ZrTi₃Si₃Ge (Pm), biaxial ε∥ = -2.4%, (001) plane | r2SCAN | volume 15.4 Å³ per atom
V3RuCo2Si3 (Imm2), -2.4% biaxial strain in the (001) plane | PBEsol | volume 13.5 Å³ per atom